InGaSe2 (No. 186), 2D slab, 3 monolayers | PBE+D3(BJ) (remark: doubtful) | IP 5.2 eV
HfZrSn2S8 (Pm), sheet, 2 layers | r2SCAN+D3(BJ) | IP 6.9 eV
HfSiC2 (R3m), (11-20) surface, 6.6 Å film | DFT-PBE | IP 3.8 eV
HfSnO4 (Cmmm), (100) surface, 10.1 Å film | DFT-PBE | IP 7.2 eV
Sc3InN4 (R-3m), (11-20) surface, 8.0 Å film | DFT-PBEsol | IP 3.8 eV
2H-SnS2 (No. 164), 2D slab, 2 monolayers | DFT (LDA) | IP 6.8 eV [observed: SnS2 (P-3m1): ionisation energy = 6.44 eV (single crystal, 300 K, slight surface contamination, possible band bending, XPS)]
β-InGaO3, (1 0 0)-oriented surface, 19.4 Å thick film | HSE06@PBE | IP 8.0 eV
In2SeS (R3m), sheet, 2 layers | PBE+D3(BJ) (remark: doubtful) | IP 6.0 eV
NaBS2 (No. 14), (0 1 0)-oriented surface, 8.2 Å thick film | RPBE | IP 5.1 eV
GeSb2Se4 (No. 160), 2D slab, 1 monolayer | DFT-r2SCAN (remark: doubtful) | IP 5.0 eV
zinc blende BP (No. 216), (1 1 0)-oriented surface, 11.3 Å thick film | DFT (LDA) | IP 5.7 eV
r-BN (R3m), sheet, 4 layers | DFT (LDA) (remark: doubtful) | IP 5.7 eV